First-principles data

## Sb impurity with 3 titanium and 6 silicon neighbours in a cavity of the amorphous Ti0.50Si0.50 overlayer contacting the Si substrate (site 2 of wide sample 7)
r2SCAN results
volume added by the dopant: 22.9 Å³
energy left once the dopant is taken out: 0.0018 eV
volume change left once the dopant is taken out, in size: 0.29 Å³

## Al-on-Si defect in atomic layer 5 (site 2, next to 4 Si atoms) of the Si/amorphous Ti0.50Si0.50 junction, sample 1
r2SCAN results
volume added by the dopant: 1.25 Å³
energy left once the dopant is taken out: 0.00058 eV
volume change left once the dopant is taken out, in size: 0.048 Å³

## Ru (21-30) grain boundary with O at interstitial site 1
PET-MAD (a learned potential) results
segregation energy per defect: -1.69 eV
excess volume: 0.366 Å

## a (11-22) grain boundary in Ru with C in hole 1 and O in hole 3
r2SCAN (our DFT code, on a learned potential's structure, grain ang: 15, mesh ang: 32, relaxed ang: 10) results
segregation energy per defect: -0.69 eV
boundary energy: -0.13 J/m²

## insertion of CF2 into the H3Si–OCH3 bond
CCSD(T) (Psi4, basis: def2-TZVPD) results
insertion barrier: 32.81 kJ/mol

## insertion of B(OH) into the H3Ge–OH bond
r2SCAN (PySCF) results
insertion barrier: 4.23 kJ/mol

## Si diffusion via the O–Si⁴⁺–O path around site 32 in a-SiO2 model E (∠Si–O–Si = 120° and 133°, strain ε = +1.5%)
r2SCAN (VASP, relaxed, cutoff ev: 650, force limit: 0.015) results
energy change in the hop: 0.540 eV

## a-Ti0.50(Si,Ge)0.50/Si0.5Ge0.5 contact sample 10 with interstitial S in the film (site 3, neighbors: 3 Ti, 1 Ge, 3 Si)
HSE06 + spin-orbit coupling results
segregation energy from the bulk: -2.71 eV
shift of the electron barrier: -0.03 eV

## K migration along Si²⁺-O-Si⁴⁺ at the Si(001)/SiO2 interface (model A, across site 15, Si-O-Si angle 142°)
r2SCAN (VASP, on a learned potential's structure, mesh: 4) results
formation energy relative to the atom in crystalline Si: -6.17 eV

## Ga moving along the O-Si⁴⁺-O linkage at the boundary of SiO2 with (110)-oriented silicon (structure E, system charge +1, around site 30, 169° and 150° Si-O-Si bridges)
HSE06 (VASP, on relaxed structures, arrangements: 3) results
formation energy relative to the atom in crystalline Si and a host with the same charge: 2.21 eV

## substitutional carbon impurity at the amorphous-Ti0.50Si0.50-on-Si contact (sample 13, atomic plane 1, Si site 4, first shell of 3 Ti and 3 Si)
r2SCAN results
volume added by the dopant: -24.4 Å³
energy left once the dopant is taken out: -0.0096 eV
volume change left once the dopant is taken out, in size: 11 Å³

## insertion of AlI into the H3Si–OH bond
ωB97M-V (PySCF) results
insertion barrier: 44.81 kJ/mol

## O2 on W(110), bare
the mean of r2SCAN and BEEF-vdW results
O2 dissociation barrier: 0.00 eV
O2 dissociative adsorption energy: -8.16 eV
work function before O2 arrives: 4.94 eV

## Ru (10-13) grain boundary with C at interstitial site 1
r2SCAN results
segregation energy per defect: -1.16 eV
boundary energy: -0.0400 J/m²
excess volume: 0.273 Å
specific resistance: 0.386 fΩ m²

## P-doped a-Ti0.50(Si,Ge)0.50/Si0.5Ge0.5 contact (sample 22, dopant on Ge site 3 in plane 5, with 2 Ge and 2 Si neighbors)
HSE06 + spin-orbit coupling results
segregation energy from the bulk: -0.44 eV
shift of the electron barrier: -0.890 eV

## B-on-Si defect in atomic layer 3 (site 2, next to 4 Si atoms) of the Si/amorphous Ti0.50Si0.50 junction, sample 22
HSE06 (VASP, unrelaxed, k points: 2) results
segregation energy from the bulk: -0.6 eV
shift of the electron barrier: 0.739 eV

## oxygen on a monolayer of Cu on Ir on Cu(111) at +2% strain
r2SCAN (our DFT code, four layers) results
remark: a layer is far from its own lattice
O adsorption energy at 1/4 ML: -2.28 eV
O adsorption energy from 1/4 to 1/2 ML: -0.57 eV

## B-on-Si defect in atomic layer 2 (site 2, next to 4 Si atoms) of the Si/amorphous Ni0.50Si0.50 junction, sample 3
HSE06 + spin-orbit coupling results
segregation energy from the bulk: -0.3 eV
shift of the electron barrier: 0.396 eV

## oxygen on Pd(111) at +5% strain
r2SCAN (VASP) results
O adsorption energy at 1/4 ML: -1.79 eV

## O/Pt/Pt/Pd(111)
r2SCAN (VASP, free layers: 2, k points: 12, layers: 4) results
O adsorption energy at 1/4 ML: -1.17 eV

## Σ11(332) grain boundary in copper with oxygen occupying interstitial position 1
PET-MAD (a learned potential) results
segregation energy per defect: -0.93 eV
boundary energy: 0.27 J/m²
excess volume: 0.321 Å

## chemisorbed oxygen on Rh(111) with +1% lattice strain
r2SCAN (VASP, four layers) results
O adsorption energy at 1/4 ML: -2.13 eV
change in work function at 1/4 ML: 0.51 eV

## S-doped Cu Σ19(331) grain boundary (interstitial site 1)
LDA (CP2K, on a learned potential's structure) results
specific resistance: 0.837 fΩ m²

## chemisorbed oxygen on Rh/Re(0001) capped with one monolayer of Re (+6% strain)
the mean of r2SCAN and BEEF-vdW results
O adsorption energy from 1/2 to 1 ML: -3.27 eV
energy of swapping the top two layers under oxygen: 0.13 eV/atom